DFT results

| Formula | Symmetry | Case | Functional | net magnetization [μB/atom] |
|---|---|---|---|---|
| CoMn | Pm-3m | +3% uniaxial strain along [001] | r2SCAN meta-GGA | 2.0 |
| Fe2Co3 | P3m1 | -2% uniaxial strain along [0001] | r2SCAN meta-GGA | 2.2 |
| Cu2PtMn | I4/mmm | spins parallel | r²SCAN-L | 1.1 |
| BaEuCu2Se2F2 | P4mm | - | r2SCAN meta-GGA | 0.9 |